{"formula": "Mg2Mo3O8", "sg": "P63mc", "xc": "r2SCAN", "separation between the self-trapped electron level and the bottom of the conduction band [eV]": 0.93, "EST (electron) [eV]": 0.42}